Formula, Space group, Case, Method, Result, lab value
Ag2ZnGeS4, I-42m, -, r²SCAN, energy separation to the next conduction band at the CBM 2.01 eV; closest approach in energy of the top valence band to the next lower band around the VBM 0.00 eV; minimum eigenvalue of the hole effective-mass tensor 0.85 m0; maximum eigenvalue of the hole effective-mass tensor 1.14 m0; energy separation between the VBM and the opposite-spin valence band edge 0.00 eV; energy separation to the next band at the valence band maximum 0.00 eV, -
Zn2PtO4, P2/c, -, r²SCAN, "phonon thermal conductivity κph in the direction where it is highest, from the Boltzmann equation with r2SCAN at 300 K 21.09 W m-1 K-1", -
SnBi3Sb6, R3m, -, r2SCAN+rVV10, "ωp,a 3.28 eV; plasma frequency ωp along b 3.28 eV; intraband plasma frequency for c-axis polarisation 2.61 eV; maximum plasma frequency over all directions 3.28 eV", -
Cu2Ta4O11, C2221, -, r2SCAN+U, rigidity modulus 39 GPa; elastic modulus (E) 108 GPa, -
barium tetratitanate, Pmmn, -, Boltzmann equation in the hybrid HSE06, "HSE06 BTE fraction of phonon thermal conductivity arising from intermode tunneling at 300 K 31.90 %; ratio of maximum to minimum directional lattice thermal conductivity at 300 K from the Boltzmann transport equation with HSE06 2.10; min. principal κL (300 K, BTE, HSE06) 1.57 W m-1 K-1; mode-averaged relative phonon linewidth ⟨Γ/ω⟩ (HSE06 + BTE, 300 K) 4.42 %; HSE06 lattice thermal conductivity κ_lat at 300 K, averaged over x, y and z 2.3 W m-1 K-1", "thermal conductivity 0.02 W/(cm K) (ceramic, 298 K)"
Ba11GaBi9, Iba2, temperature: 300, "Boltzmann equation in PET-MAD, on a structure that the potential relaxed and DFT didn't", "mean phonon thermal conductivity κph at 300 K from the Peierls-Boltzmann equation with a learned interatomic potential 0.36 W m-1 K-1; κL along the highest-κL direction (BTE, MLIP, 300 K) 0.38 W m-1 K-1; MLIP-BTE phonon thermal conductivity at 300 K, minimised over all directions 0.34 W m-1 K-1; κL,max/κL,min at 300 K (MLIP, BTE) 1.12; isotropic average of κl at 300 K in the absence of isotopic disorder (MLFF-based Boltzmann transport calculation) 0.36 W m-1 K-1; average fractional linewidth Γ/ω at T = 300 K from the phonon BTE with an ML potential 2.61 %", -
AgScO2, P63/mmc, carriers: electrons, "PBEsol, with the gap widened to HSE06's", optical dielectric constant ε∞ with the gap opened to match HSE06 5.1; total (electronic + ionic) dielectric constant with the gap shifted to that of HSE06 12.8, -
TiTa6MnFe8Sb8, F-43m, -, r²SCAN, formation energy per atom -0.16 eV atom⁻¹, -